{"formula": "Y5Ru4Ag", "sg": "P4/mmm", "xc": "r²SCAN", "spectral extent of optical hyperbolicity [eV]": 0.00, "average imaginary part of the interband relative permittivity (800–2500 nm)": 27}
{"formula": "CaLaAg4", "sg": "Imm2", "xc": "r²SCAN", "spectral extent of optical hyperbolicity [eV]": 0.00, "average imaginary part of the interband relative permittivity (800–2500 nm)": 38}
{"formula": "Au6GeSr", "sg": "R-3m", "xc": "r²SCAN", "spectral extent of optical hyperbolicity [eV]": 0.00, "average imaginary part of the interband relative permittivity (800–2500 nm)": 31}
{"formula": "Cu10HfLa", "sg": "Pmmm", "xc": "r²SCAN", "spectral extent of optical hyperbolicity [eV]": 0.00, "average imaginary part of the interband relative permittivity (800–2500 nm)": 43}
{"formula": "OSc2TiZr", "sg": "P4/mmm", "xc": "r²SCAN", "spectral extent of optical hyperbolicity [eV]": 0.00, "average imaginary part of the interband relative permittivity (800–2500 nm)": 39}
{"formula": "CaCu9Mg2", "sg": "R-3m", "xc": "r²SCAN", "spectral extent of optical hyperbolicity [eV]": 0.00, "average imaginary part of the interband relative permittivity (800–2500 nm)": 42}
{"formula": "Pt3Sr2Zn6", "sg": "P-62m", "xc": "r²SCAN", "spectral extent of optical hyperbolicity [eV]": 0.00, "average imaginary part of the interband relative permittivity (800–2500 nm)": 38}
{"formula": "Ga3La3Rh2", "sg": "C2/m", "xc": "r²SCAN", "spectral extent of optical hyperbolicity [eV]": 0.00, "average imaginary part of the interband relative permittivity (800–2500 nm)": 38}
{"formula": "Hf2Ti3N4", "sg": "P-3m1", "xc": "r²SCAN", "spectral extent of optical hyperbolicity [eV]": 0.00, "average imaginary part of the interband relative permittivity (800–2500 nm)": 39}
{"formula": "Ag2BaBiSb", "sg": "P4/nmm", "xc": "r²SCAN+rVV10", "spectral extent of optical hyperbolicity [eV]": 0.72, "average imaginary part of the interband relative permittivity (800–2500 nm)": 13}
{"formula": "ScMg3", "sg": "P63/mmc", "xc": "r²SCAN", "spectral extent of optical hyperbolicity [eV]": 0.00, "average imaginary part of the interband relative permittivity (800–2500 nm)": 38}
{"formula": "Ag2Cu3In8", "sg": "Cmmm", "xc": "r²SCAN", "spectral extent of optical hyperbolicity [eV]": 0.00, "average imaginary part of the interband relative permittivity (800–2500 nm)": 49}